We ran r²SCAN on HSE06 geometries on Sc on Ga's site next to interstitial N in wurtzite GaN [P63mc] (charge +1, spin 1, about Cs symmetry, nucleus: Ga with 4 N at 1.95 to 1.96 Å, 3.62 Å from the atom with the most spin) and found that its ⁶⁹Ga quadrupole coupling constant is 1.59 MHz and its local spin population from Voronoi analysis is 0.000 electrons.